DFT results

DFT-HSE06 run on TaSiAs (No. 129), r2SCAN structure finished: product ρλ of resistivity and mean free path (constant mean free path, along a) = 31.8 ×10⁻¹⁶ Ω m², product ρλ of resistivity and mean free path (constant mean free path, along c) = 29.8 ×10⁻¹⁶ Ω m², product ρλ of resistivity and mean free path (constant mean free path, from the conductivity's mean over directions) = 31.1 ×10⁻¹⁶ Ω m²
r²SCAN ΔSCF run on IGZO (InGaZnO4) (No. 10), Mg_Zn–Si_Ga pair, Ga and Zn ordered in rows, charge +1, atom: Si with 4 O at 1.63 to 1.68 Å, part of the defect (remark: such values missed their lab check; the frozen core may make Si's shifts 10 to 20% too large) finished: core-level Si 2p binding-energy shift (relative to Si on Ga's site at charge +1) = 0.00 eV, initial-state part of the Si 2p shift (relative to Si on Ga's site at charge +1) = -0.03 eV, final-state (screening) part of the Si 2p shift (relative to Si on Ga's site at charge +1) = 0.03 eV
transition-state theory on r²SCAN+rVV10 run on amorphous Al2O3 with 7.2 OH/nm², MoOCl4 adsorbed on a full inhibitor layer of (dimethylamino)trimethylsilane (bound by SiMe3(NMe2) + H* → SiC3H9* + C2H7N; 2.7 per nm²), 1.11 nm² cell (remark: not checked against measurements; one patch of a glass that a learned potential made; the slab has a lower form; with estimated vibrations) finished: Arrhenius activation energy of molecular desorption (400 °C) = 0.58 eV, log10 of the prefactor of molecular desorption in s⁻¹ (400 °C) = 16.6, log10 of the rate constant of molecular desorption in s⁻¹ (250 °C) = 11.0, log10 of the rate constant of molecular desorption in s⁻¹ (400 °C) = 12.3, log10 of the rate constant of molecular desorption in s⁻¹ (550 °C) = 13.0
DFT-r2SCAN run on c-boron nitride, Cu_i, charge -1 finished: distance from Cu to N (the 4th nearest N) = 1.96 Å, stretching force constant between Cu and N (the 4th nearest N) = 6.7 eV/Å²
DFT-HSE06 run on monoclinic hafnium oxide, Ti_i, net spin 0 μB at charge 0 and 1 μB at charge -1 (remark: the spin is unsure) finished: mass-weighted displacement ΔQ between the charge states (0/-1) = 4.56 amu^½ Å, largest displacement of an atom between the charge states (0/-1) = 0.48 Å
DD-PBE0 on HSE06 geometries run on monoclinic ZrO2 (P21/c), C on O's site next to a vacancy of O, charge +1, spin 1/2, on the O site with 4 Zr at a mean 2.21 Å and the O site with 3 Zr at a mean 2.09 Å, about C1 symmetry, nucleus: Zr with 6 O at 2.07 to 2.24 Å and 1 C at 2.38 Å, 2.38 Å from the atom with the most spin (remark: this charge is never the stable one; the isotropic part lacks core polarization) finished: axial ⁹¹Zr hyperfine coupling b (A∥ = a + 2b) = -12.6 MHz
RPBE run on copper on the Ni sublattice at the Σ3 (112)[1-10] symmetric tilt grain boundary in NiAl with the CsCl structure, 1.24 solute atoms per nm² (remark: not checked against measurements) finished: segregation energy from the same sort of site in bulk NiAl (negative if bound) (most stable site) = -0.13 eV
HSE06-D3(BJ)//r²SCAN+rVV10 run on methyl-functionalized amorphous SiO2 (model of SiOCH) with 2.8 Si-CH3/nm² and 1.4 OH/nm², reaction O-H* + Ru(PhEt)(Et-chd) → O-Ru(PhEt)(Et-chd·H)* (Ru(PhEt)(Et-chd) = (1-ethyl-1,4-cyclohexadiene)(ethylbenzene)ruthenium) at a full inhibitor layer of acetic acid (bound by AcOH + OH* → C2H3O2* + H2O; 0.7 per nm²), 1.45 nm² cell (remark: not checked against measurements; crowded by its periodic images; one patch of a glass that a learned potential made; the slab may have a lower form) finished: activation barrier (from the adsorbed state) = 2.05 eV
LAK on r²SCAN geometries run on In-Ga-Zn oxide (amorphous, 2:1:1 metal atomic ratio), O atom (bonded to 2 In and 1 Zn; 3.81 Å from the defect) at interstitial H (charge -1; as a hydroxyl; nearest metals Ga at 2.4 Å, Zn at 2.6 Å, Ga at 2.6 Å, Ga at 2.6 Å and In at 2.9 Å) (remark: such values missed their lab check; a learned potential made the glass; the structure isn't a minimum in HSE06; metals trap two of the electrons, and in HSE06 such forms are almost never as stable as charge +1; includes a lasting rearrangement of the glass) finished: quadrupole coupling C_Q of ¹⁷O = 4.82 MHz
r²SCAN + a Boltzmann-Landauer line model run on polycrystalline C11b MoSi2 interconnect line with no liner, trench twice as deep as wide, 295 K, diffuse walls, grains as long as the conductor is wide (remark: not checked against measurements; some of the line model's inputs missed their lab checks) finished: resistivity from phonon scattering = 16.1 μΩ cm, resistivity added by wall scattering (10 nm wide trench) = 45.6 μΩ cm, resistivity added by wall scattering (20 nm wide trench) = 22.5 μΩ cm
r²SCAN ΔSCF on r²SCAN+rVV10 geometries run on bare Rh(111), C atom (bonded to 3 H and Si; one of 3 alike) of intact adsorbed SiMe3Cl, coverage 1.01 per nm² (remark: not checked against measurements; at best metastable, as a reacted form is lower) finished: initial-state part of the C 1s shift (relative to C bonded to 3 H and Si in gaseous SiMe3Cl, after adding the adsorbate-free surface's work function) = 1.11 eV
ωB97M-V//ωB97X-D3(BJ) run on gaseous P(OEt)2, name: diethoxophosphorus (remark: not checked against measurements) finished: vertical ionization energy = 7.24 eV, adiabatic ionization energy = 6.13 eV, vertical electron affinity = 0.24 eV, adiabatic electron affinity = 0.60 eV, anion vertical detachment energy = 0.88 eV